Calculated properties

At the PBEsol level, Ga substituting for Pt (next to 4 Cu and 8 Pt) in WPt6Cu (P4/mmm) (1 in 24) shows a substitution energy of -1.13 eV. At the r2SCAN0 level, RbNaPb2SbAs (Cm, monoclinic) shows an energy of mixing from RbNaPb2As2 and RbNaPb2Sb2 in the P3m1 structure of 9.242 meV/atom. At the r2SCAN level, a neutral Zr vacancy (VZr) (site 2 of 5) in Zr12AgAl3 (P4/mmm, tetragonal) (cell size N_atoms = 32) shows a mean outward shift of the defect site's first shell of neighbours of -0.069 Å and a largest shift of a host atom of 0.157 Å. At the PET-OMat-S (machine-learned potential) level, PdAuAg4(100) surface (C2/m, monoclinic) (4.3 Å thick layer) shows a surface energy of 0.93 J/m².